Calculated properties

At the r2SCAN+rVV10 level, the orthorhombic CoGe2 (111)/tetragonal CuBSe2 (101) interface shows a shortest nearest-neighbour distance across the interface of 2.34 angstrom and a potential step due to the interface dipole of 0.352 eV.
At the r2SCAN+rVV10 level, the face-centered cubic Au (110)/1:2 ordered perovskite Ba3MgNb2O9 (11-20) interface, fit 3 shows a shortest nearest-neighbour distance across the interface of 2.11 angstrom and a potential step due to the interface dipole of 0.768 eV.
According to r2SCAN+rVV10 with HSE06 band edges, Cu (111) on top of LaAlO3 (10−14) has an n-type SBH of 1.70 eV.
According to r2SCAN+rVV10, a TeO2/BiTeI heterobilayer has an interlayer binding energy of 12.2 meV/Å², a separation between the two sheets of 3.26 angstrom and an interface dipole barrier of -0.00577 eV.
According to r2SCAN+rVV10, the hexagonal Ho (0001)/tetragonal CdZnTe2 (112) [zincblende (110)] interface has a shortest nearest-neighbour distance across the interface of 2.93 angstrom and a potential step due to the interface dipole of -0.861 eV.
At the r2SCAN+rVV10 level, the cubic TaIr3 (100)/orthorhombic MgB7 (010) interface shows a shortest nearest-neighbour distance across the interface of 2.18 angstrom and a potential step due to the interface dipole of 1.48 eV.
According to r2SCAN+rVV10, P3121 BeF2(10-11) on Fd-3m Si(110) has an interfacial work of separation of 0.802 J/m^2, a shortest nearest-neighbour distance across the interface of 1.75 angstrom and a potential step due to the interface dipole of 0.148 eV.
According to r2SCAN+rVV10 with HSE06 band edges, Zr (0001)/1L-GaSe (remark: the sheet didn't stay whole; this method failed a lab check: a barrier's change between two contacts, against spectra) has an n-type SBH of 1.68 eV and a p-type SBH of 1.31 eV.
According to r2SCAN+rVV10, the monoclinic SrBiO3 (10-1)/cubic InAs (110) interface has an interfacial work of separation of 1.60 J/m^2, a shortest nearest-neighbour distance across the interface of 1.79 angstrom and a potential step due to the interface dipole of -0.809 eV.
According to r2SCAN+rVV10, Ccce AuSn4(010) on Pn-3m SiC2N4(100) has a shortest nearest-neighbour distance across the interface of 2.13 angstrom.
At the r2SCAN+rVV10 level, the sillenite-type Bi12SiO20 (100)/trigonal SiO2 (01-11) interface shows a shortest nearest-neighbour distance across the interface of 1.61 angstrom.
According to r2SCAN+rVV10, monolayer α-In2Se3 (tetrahedral In down) on Pb(110) has a work of adhesion W_adh for rigid separation of 0.337 J/m^2, a sheet-to-surface distance of 3.03 angstrom, a contact work function of 3.77 eV and a vacuum-level shift ΔE_vac upon sheet adsorption of 1.73 eV.
At the r2SCAN+rVV10 level, the tetragonal PrOI (001)/cubic GaAs (100) interface shows an interfacial work of separation of 0.315 J/m^2, a shortest nearest-neighbour distance across the interface of 3.47 angstrom and a potential step due to the interface dipole of -0.448 eV.
At the r2SCAN+rVV10 with HSE06 band edges level, a face-centered cubic Al (111)/wurtzite-stannite Cu2HgSiS4 (010) stack (remark: this method failed a lab check: a barrier's change between two metals on one substrate) shows an n-type SBH of 0.194 eV and a p-type SBH of 1.45 eV.
According to DFT-r2SCAN, Ti6GaC4 (Cmcm) has a V/N of 12.0 Å^3/atom.
At the r2SCAN+rVV10 level, PtTe2 on MoTe2 shows an interlayer binding energy of 15.6 meV/Å², a separation between the two sheets of 3.83 angstrom and an interface dipole barrier of 0.114 eV.
According to r2SCAN+rVV10, R-3m LaCuO2(11-20) on Cmcm KCuO2(010), fit 2 has an interfacial work of separation of 0.601 J/m^2, a shortest nearest-neighbour distance across the interface of 2.53 angstrom and a potential step due to the interface dipole of 2.20 eV.
According to r2SCAN+rVV10 with HSE06 band edges, hexagonal CaIn2P2 (0001) covered by tetragonal LaOCl (001) has a valence-band edge of LaOCl above that of CaIn2P2 of -3.82 eV and a conduction-band edge of LaOCl above that of CaIn2P2 of 0.646 eV.
At the r2SCAN+rVV10 level, the tetragonal TbPO4 (100)/cubic Si (111) interface shows a shortest nearest-neighbour distance across the interface of 1.82 angstrom.
At the DFT-r2SCAN level, Zr4Ag (I4/mmm) shows a bulk modulus B of 98 GPa.
According to r2SCAN with HSE06 band edges, Ga on Ga2AsP (001) (remark: this method failed a lab check: a barrier's change between two contacts on one III–V crystal; this method failed a lab check: a barrier's change between two nitrides or other such compounds on Si or Ge) has an n-type SBH of 1.22 eV and a p-type SBH of 0.586 eV.
At the r2SCAN+rVV10 level, P63mc GaN(10-10) on Immm LiC(101) shows an interfacial work of separation of 1.12 J/m^2, a shortest nearest-neighbour distance across the interface of 1.94 angstrom and a potential step due to the interface dipole of 1.33 eV.
At the r2SCAN+rVV10 with HSE06 band edges level, I41/amd BaCu2O2(001) on P-4m2 InGaP2(100) [zincblende (110)], fit 2 shows a valence-band edge of BaCu2O2 above that of InGaP2 of 0.00818 eV and a conduction-band edge of BaCu2O2 above that of InGaP2 of 0.812 eV.
At the r2SCAN+rVV10 with HSE06 band edges level, a monoclinic Sr2Ru3O10 (110)/hexagonal MoTe2 (0001) stack (remark: this method failed a lab check: a barrier's change between two metals on one substrate) shows an n-type SBH of 0.878 eV and a p-type SBH of 0.330 eV.
According to r2SCAN+rVV10 with HSE06 band edges, monolayer SnS2 on VS2 (remark: this method failed a lab check: a barrier's change between two contacts, against spectra) has an n-type SBH of 0.623 eV and a p-type SBH of 1.84 eV.
According to r2SCAN+rVV10, Fm-3m Rb2TeCl6(100) on R-3m CdCN2(01-12), fit 2 has an interfacial work of separation of 0.269 J/m^2, a shortest nearest-neighbour distance across the interface of 2.72 angstrom and a potential step due to the interface dipole of -0.625 eV.
At the r2SCAN+rVV10 level, a MoSe2/WTeSe heterobilayer shows an interlayer binding energy of 17.4 meV/Å², a separation between the two sheets of 3.52 angstrom and an interface dipole barrier of 0.0116 eV.
According to r2SCAN+rVV10, In (101) on top of Si-terminated La2SiO5 (010) has a separation between the metal and substrate slabs of 2.19 angstrom.
According to r2SCAN+rVV10, R-3 Ba2BiSbO6(10-11) on R-3m Al4C3(0001) has an interfacial work of separation of 0.782 J/m^2, a shortest nearest-neighbour distance across the interface of 1.89 angstrom and a potential step due to the interface dipole of -1.42 eV.
At the r2SCAN+rVV10 level, the tetragonal ZnSnAs2 (100)/cubic CaS (100) interface shows an interfacial work of separation of 0.620 J/m^2, a shortest nearest-neighbour distance across the interface of 2.58 angstrom and a potential step due to the interface dipole of 1.01 eV.
According to DFT-HSE06, CuZn2AlSe4 (I-42m) has a theoretical band-gap energy of 2.30 eV.
At the HSE06 + SOC level, the interface of Zn0.625Cd0.375S0.5625Se0.4375 with AlAsP (P content 31.25%), coherently strained to (110)-oriented GaAs shows a valence-band edge of Zn0.625Cd0.375S0.5625Se0.4375 above that of AlAs0.6875P0.3125 of -0.660 eV, a theoretical band gap E_g of Zn0.625Cd0.375S0.5625Se0.4375 of 2.27 eV and a theoretical band gap E_g of AlAs0.6875P0.3125 of 1.98 eV.